First-principles data

Crystal; System; Theory; Result
pristine Ge(100) in the p(2×2) buckled-dimer reconstruction after an uptake of 4.7 HCl nm⁻²; recoil ejection of Cl from the surface, outward normal impulse on an outermost chlorine atom bound to 1 surface germanium atom, recoil energy 4.224 eV, one trajectory in a 1.28 nm² simulation cell at 0 K; r²SCAN molecular dynamics; "outward normal displacement of Cl at t = 12.9 fs 0.59 Å; outward normal displacement of Cl at t = 23.84 fs 1.01 Å; outward normal displacement of Cl at t = 41.44 fs 1.56 Å; outward normal displacement of Cl at t = 61.24 fs 2.03 Å; outward normal displacement of Cl at t = 85.44 fs 2.51 Å"
(110) surface of molybdenum, initially bare, with 1.2 chlorine atoms added per square nanometer; recoil ejection of Cl from the surface, single recoil event of 4.639 eV, outermost Cl knocked outward at 0° to the surface normal, 3 Cl-Mo bonds to the substrate, 0.84 nm² supercell at 0 K; r²SCAN molecular dynamics; "outward normal displacement of Cl at t = 10.36 fs 0.51 Å; outward normal displacement of Cl at t = 22.64 fs 1.04 Å; outward normal displacement of Cl at t = 37.2 fs 1.57 Å; outward normal displacement of Cl at t = 51.69 fs 2.01 Å; outward normal displacement of Cl at t = 72.54 fs 2.54 Å; outward normal displacement of Cl at t = 97.24 fs 3.08 Å"